At the DFT (PBEsol) level, CuRuAl2 [P4/mmm] (4 + 4 superlattice) shows a DOS within ~0.4 eV of EF of 0.450 states/eV per atom.
At the DFT (r2SCAN) level, PdPtTe2 [P-6m2] (SL with (m, n) = (2, 2)) shows a DOS within ~0.4 eV of EF of 0.516 states/eV per atom.
At the DFT (PBEsol) level, AsGe2P [Aem2] (SL with (m, n) = (2, 2)) shows a DOS within ~0.4 eV of EF of 0.266 states/eV per atom.
According to DFT (PBEsol), AuNiO2 [R-3m] has a DOS within ~0.4 eV of EF of 0.551 states/eV per atom, an electron spin polarization in an energy window around EF of 48.30 % and a maximum local spin moment of 0.671 μ_B.
At the DFT (PBEsol) level, Pd2In3Ga [Pn-3m] (remark: doubtful) shows a DOS within ~0.4 eV of EF of 0.338 states/eV per atom.
At the WC level, ZrTiSi2 [Pmn21] shows a DOS within ~0.4 eV of EF of 0.383 states/eV per atom.
At the DFT-LDA level, Al4LaSc [F-43m] (SL with (m, n) = (1, 1)) shows a DOS within ~0.4 eV of EF of 0.609 states/eV per atom.
At the optB88-vdW level, PdSn [Pnma] shows a DOS within ~0.4 eV of EF of 0.286 states/eV per atom.
According to MS2, Cu2HgSbSe4 [I-42m] (remark: doubtful: the average over energy may be far from the value at the Fermi level itself, and can even change the other way) has a DOS within ~0.4 eV of EF of 0.315 states/eV per atom.
At the optB86b-vdW level, Au6CuPdIn2 [P3m1] (1 + 1 superlattice) shows a DOS within ~0.4 eV of EF of 0.360 states/eV per atom.
At the DFT-LDA level, PbRhSn [Cmce] (SL with (m, n) = (1, 1)) shows a DOS within ~0.4 eV of EF of 0.472 states/eV per atom.
According to rev-vdW-DF2, NbSe4W [P-6m2] has a DOS within ~0.4 eV of EF of 0.429 states/eV per atom.
According to hybrid DFT (HSE06), Ag2PdSe [Cmcm] has a DOS within ~0.4 eV of EF of 0.099 states/eV per atom.
According to DFT (PBEsol), FeMn2Mo2 [P4/n] (SL with (m, n) = (2, 2)) has a DOS within ~0.4 eV of EF of 1.147 states/eV per atom, an electron spin polarization in an energy window around EF of 36.18 % and a maximum local spin moment of 1.909 μ_B.
At the DFT (PBEsol) level, As2Cu3Y [P-3m1] shows a DOS within ~0.4 eV of EF of 0.125 states/eV per atom.
At the OFR2 level, HfRh3Zr2 [Immm] shows a DOS within ~0.4 eV of EF of 0.507 states/eV per atom.
At the hybrid DFT (HSE06) level, Ag2AsBaSb [I4mm] (SL with (m, n) = (1, 1)) shows a DOS within ~0.4 eV of EF of 0.274 states/eV per atom.
According to LAK, YCoFeGe2 [I-4m2] has a DOS within ~0.4 eV of EF of 0.545 states/eV per atom.
At the sX-LDA level, NiAs-type AlAs [P6_3/mmc] shows a DOS within ~0.4 eV of EF of 0.186 states/eV per atom.
According to DFT (r2SCAN), AlMgPt [P6_3/mmc] has a DOS within ~0.4 eV of EF of 0.292 states/eV per atom.
At the vdW-DF-cx level, A15 Nb3Ge [Pm-3n] shows a DOS within ~0.4 eV of EF of 1.140 states/eV per atom.
According to DFT (PBEsol), IrRhW2 [Pmma] (SL with (m, n) = (2, 2)) has a DOS within ~0.4 eV of EF of 0.652 states/eV per atom.
At the DFT (r2SCAN) level, Hf8MoV [P2_1/m] (SL with (m, n) = (2, 2)) shows a DOS within ~0.4 eV of EF of 0.886 states/eV per atom, an electron spin polarization in an energy window around EF of -4.67 % and a maximum local spin moment of 2.107 μ_B.
According to DFT (r2SCAN), CdMgTe2 [P4/mmm] has a DOS within ~0.4 eV of EF of 0.295 states/eV per atom.